Calculated properties

compound & space group & functional & largest electro-optic tensor element r_ij [pm/V] & max. electro-optic FOM (n³r) [pm/V] & maximum electro-optic figure of merit n³r/ε (ε along the field) [pm/V] \\
\hline
Ba3SnS4 & Pmm2 & r2SCAN and r2SCAN+rVV10 & 30.6 & 480 & 23.2 \\
calcium amidoborane & #5 & r2SCAN and r2SCAN+rVV10 & 1.15 & 5.44 & 0.94 \\
BaCaZnP2 & #36 & r2SCAN and r2SCAN+rVV10 & 3.68 & 94.8 & 5.46 \\
Ca2BiNbO6 & #36 & r2SCAN & 2.14 & 14.9 & 0.94 \\